{"formula": "cubic aluminum phosphide", "case": "Na-on-Al substitution (NaAl)", "xc": "HSE", "displacement of the Na atom from the lattice site (charge +1) [Å]": 0.12}